Within DFT (r2SCAN), Te_Se in Ti3NSe (space group Cmcm, no. 63) (1 in 6) is found to have a unit cell dimension a of 3.266 Å, a unit cell dimension b of 10.66 Å, a unit-cell edge length c of 7.855 Å, an average distance from the dopant site to its 8 nearest neighbors of 2.724 Å and a change in average atomic volume of 2.045 %.
Ru6Ge2Si (space group P-62m, no. 189) was studied in optPBE-vdW, where its calculated band gap equals 0.00 eV.
RbCrI3 (space group C2/m, no. 12) was studied in DFT (r2SCAN), where its formation enthalpy equals -1.19 eV/atom.
Within DFT (r2SCAN), the (10-10) surface of Nb4V2C3 (space group P31m, no. 157) (18.2 Å film) is found to have a surface formation energy of 3.18 J m⁻².
Bi_Hg (site 2 of 2) in CuHgSeBr (space group Pmma, no. 51) (1 in 8) was studied in hybrid DFT (HSE06) (remark: doubtful: the run may have ended in a false, metastable or unconverged electronic or spin state), where its calculated widest gap in the density of states around EF equals 1.463 eV and its calculated gap between the highest occupied and lowest unoccupied levels equals 0.000 eV.
Within PET-MAD-S 1.6 (machine-learned potential), NbReS2Te2 (space group Imm2) is found to have a GH of 18.89 GPa, a Young's modulus (Voigt–Reuss–Hill average) of 50.63 GPa, a VRH Poisson's ratio of 0.340, a polycrystalline P-wave velocity of 3.300 km/s, a transverse elastic wave velocity in the polycrystal of 1.626 km/s and a Debye temperature ΘD from the average sound velocity of 190.6 K.
Within hybrid DFT (HSE06), WMoSeTe3 (space group Pmn21, no. 31) is found to have an electron band mass of 0.54 m₀.
Lu_Ti in C54 TiSi2 (space group Fddd, no. 70) (1 in 12) was studied in hybrid DFT (HSE06), where its energy of substitution equals 1.85 eV.
Hg_In (site 2 of 2) in KInCl3 (space group R-3, no. 148) (1 in 8) was studied in DFT (r2SCAN), where its unit cell dimension a equals 7.738 Å, its unit-cell edge length c equals 17.79 Å, its average distance from the dopant site to its 6 nearest neighbors equals 2.981 Å and its change in average atomic volume equals -1.684 %.
Pb_Ta in TaSi2 (space group P3212, no. 153) (1 in 9) was studied in DFT (r2SCAN), where its average DOS within approximately ±0.4 eV of the Fermi level equals 0.297 states/eV per atom.
The (110) surface of Sc4Pd5Ag (space group P4/mmm, no. 123) (4.7 Å film) was studied in DFT (r2SCAN), where its surface formation energy equals 1.23 J m⁻².
Br_F in B2 KF (1 in 16) was studied in DFT (r2SCAN), where its energy of substitution equals 3.02 eV.